Computed values

* interstitial H in a stack of orthorhombic Hf0.5Zr0.5O2 between TiN(111) electrodes, separation of 1.8 Å from the electrode's top atomic plane facing interface 2, areal concentration 6.3×10¹³ cm⁻²: LAK (remark: one site in one model) electrons donated by the defect to the electrode (Bader) -0.15, hydrogen Bader charge -0.70 e
* Al_Hf in a stack of (010)-oriented m-HfO₂ between (001)-oriented TiN electrodes with an O excess of 3.7 nm⁻², interface 1, m-HfO₂ side, 3.3 Å from the electrode's surface plane, site bonded to 6 O, 9.4×10¹³ /cm²: GGA-PBEsol (remark: one site in one model) electrons donated by the defect to the electrode (Bader) -0.35, aluminum Bader charge 2.54 e
* H_O in an amorphous-Al₂O₃ stack with TiN(001) electrodes on both sides, N = 8.6×10¹³ cm⁻², 1.9 Å from the electrode's outermost plane at interface 1, site with 3 Al and 1 Ti bonds: GGA-PBEsol (remark: one site in one model; includes another atom's leaving its site) electrons donated by the defect to the electrode (Bader) 0.74, hydrogen Bader charge -0.77 e
* oxygen vacancy in Ru(0001)/amorphous HfO₂/Ru(0001) capacitor stack, N = 10.5×10¹³ cm⁻², 2.3 Å from the electrode's outermost plane at interface 2, site with 3 Hf and 1 Ru bonds: HSE06 hybrid DFT (remark: one site in one model; the defect moves or rebonds away from this site; includes another atom's leaving its site; run without spin) electrons donated by the defect to the electrode (Bader) 0.93
* oxygen vacancy in Ru(0001)/amorphous Al₂O₃/Ru(0001) capacitor stack, N = 10.5×10¹³ cm⁻², 2.1 Å from the electrode's outermost plane at interface 1, site with 2 Al and 1 Ru bonds: GGA-PBEsol (remark: one site in one model) electrons donated by the defect to the electrode (Bader) 1.06
* an O vacancy in a stack of amorphous HfO2 between TaN(001) electrodes with 4.8 more O per nm², 4.1 Å from the electrode's outer plane at interface 1, in the amorphous HfO2, at a site bonded to 3 Hf, 8.0×10¹³ per cm²: LAK (remark: one site in one model) electrons donated by the defect to the electrode (Bader) 1.04
* interstitial O in a stack of amorphous Ta2O5 between TiN(001) electrodes, 1.9 Å from the electrode's outer plane at interface 1, 8.6×10¹³ per cm²: HSE06 hybrid DFT (remark: one site in one model; the defect moves or rebonds away from this site) electrons donated by the defect to the electrode (Bader) -0.74, oxygen Bader charge -1.27 e
* interstitial O in a stack with an a-SiO₂ dielectric, TiN(001) top and bottom electrodes and 1.7 extra O per nm², separation of 2.0 Å from the electrode's top atomic plane facing interface 1, areal concentration 8.6×10¹³ cm⁻²: r2SCAN meta-GGA (remark: one site in one model) electrons donated by the defect to the electrode (Bader) -1.11, O–Si bond length, the shortest bond of the O atom 1.71 Å, oxygen Bader charge -1.28 e
* substitutional hydrogen at the oxygen site in a monoclinic HfO₂(010) capacitor with two W(110) electrodes and 5.6 extra oxygen atoms per nm², N = 9.4×10¹³ cm⁻², 1.8 Å from the electrode's outermost plane at interface 1, site with 2 Hf and 2 W bonds: LAK (remark: one site in one model) electrons donated by the defect to the electrode (Bader) 0.78, hydrogen Bader charge -0.63 e
* oxygen vacancy in Mo(110)/amorphous Al₂O₃/Mo(110) capacitor stack, N = 8.9×10¹³ cm⁻², 2.5 Å from the electrode's outermost plane at interface 2, site with 2 Al and 1 Mo bonds: LAK (remark: one site in one model; unstable Bader basins) electrons donated by the defect to the electrode (Bader) 0.35
* H on O's site in a stack of monoclinic ZrO₂(010) between TiN(001) electrodes with 5.5 more O per nm², N = 9.2×10¹³ cm⁻², 2.0 Å from the electrode's outermost plane at interface 1, site with 1 Ti and 2 Zr bonds: LAK (remark: one site in one model; the defect moves or rebonds away from this site; includes another atom's leaving its site) electrons donated by the defect to the electrode (Bader) 1.54, hydrogen Bader charge 0.63 e
* interstitial H in a stack of amorphous HfO2 and amorphous SiO2 between TiN(001) electrodes with 1.7 more O per nm², 2.3 Å from the electrode's outer plane at interface 2 (with the amorphous SiO2), 8.6×10¹³ per cm²: LAK (remark: one site in one model) electrons donated by the defect to the electrode (Bader) 0.47, hydrogen Bader charge 0.65 e
* Si site occupied by Ta in a stack of amorphous SiO₂ between two TaN(001) contacts with an extra 4.0 O per nm², at interface 1, 2.2 Å from the electrode's outer plane, bonded to 4 O, 8.0×10¹³ per cm²: HSE06 hybrid DFT (remark: one site in one model; the defect moves or rebonds away from this site; includes another atom's leaving its site) electrons donated by the defect to the electrode (Bader) 0.55, tantalum Bader charge 3.03 e
* interstitial N in a stack of amorphous SiO₂ between W(110) electrodes with 1.8 more O per nm², separation of 1.3 Å from the electrode's top atomic plane facing interface 1, areal concentration 8.8×10¹³ cm⁻²: GGA-PBEsol (remark: one site in one model) electrons donated by the defect to the electrode (Bader) -0.51, nitrogen Bader charge -1.67 e
* Ti on Hf's site in a stack of amorphous HfO2 between Ti3AlC(001) electrodes, 2.2 Å from the electrode's outer plane at interface 1, at a site bonded to 1 Al + 5 O, 7.2×10¹³ per cm²: LAK (remark: one site in one model) electrons donated by the defect to the electrode (Bader) -0.22, titanium Bader charge 1.78 e
* oxygen interstitial in an amorphous ZrO₂ capacitor stack with Pt(111) electrodes, separation of 0.9 Å from the electrode's top atomic plane facing interface 2, areal concentration 9.9×10¹³ cm⁻²: GGA-PBEsol (remark: one site in one model) electrons donated by the defect to the electrode (Bader) -0.83, oxygen Bader charge -0.90 e
* O_i defect in a W(001)–orthorhombic Hf₀.₅Zr₀.₅O₂–W(001) heterostructure, separation of 1.6 Å from the electrode's top atomic plane facing interface 2, areal concentration 7.5×10¹³ cm⁻²: GGA-PBEsol (remark: one site in one model) electrons donated by the defect to the electrode (Bader) -0.89, oxygen Bader charge -1.27 e
* interstitial hydrogen in an m-HfO₂(010) stack contacted on both sides by Pt(111) electrodes, separation of 1.7 Å from the electrode's top atomic plane facing interface 1, areal concentration 9.4×10¹³ cm⁻²: LAK (remark: one site in one model; run without spin) electrons donated by the defect to the electrode (Bader) -0.29, hydrogen Bader charge -0.30 e
* Ti-for-Si substitution in the Mo(110)/a-SiO₂/Mo(110) stack (excess O: 1.8 nm⁻²), at interface 1, 2.5 Å from the electrode's outer plane, bonded to 4 O, 8.9×10¹³ per cm²: GGA-PBEsol (remark: one site in one model; includes another atom's leaving its site) electrons donated by the defect to the electrode (Bader) -0.47, titanium Bader charge 1.67 e
* Mg occupying one Hf site in a monoclinic HfO₂(010) stack with Mo(110) top and bottom electrodes and extra O at an areal density of 5.6 nm⁻², interface 1, m-HfO₂ side, 3.2 Å from the electrode's surface plane, site bonded to 7 O, 9.4×10¹³ /cm²: HSE06 hybrid DFT (remark: one site in one model) electrons donated by the defect to the electrode (Bader) -0.74, magnesium Bader charge 1.77 e
* F on O's site in a stack of monoclinic HfO₂(001) between TaC(001) electrodes, N = 7.5×10¹³ cm⁻², 2.1 Å from the electrode's outermost plane at interface 1, site with 2 Hf and 1 Ta bonds: r2SCAN meta-GGA (remark: one site in one model; only metastable here) electrons donated by the defect to the electrode (Bader) 0.32, F–Hf bond length, the shortest bond of the F atom 2.24 Å, fluorine Bader charge -0.82 e
* interstitial O in a stack of amorphous SiO₂ sandwiched between Ru(0001) electrodes, with an excess of 1.1 O per nm², separation of 1.2 Å from the electrode's top atomic plane facing interface 1, areal concentration 10.5×10¹³ cm⁻²: LAK (remark: one site in one model; only metastable here) electrons donated by the defect to the electrode (Bader) -0.95, oxygen Bader charge -0.95 e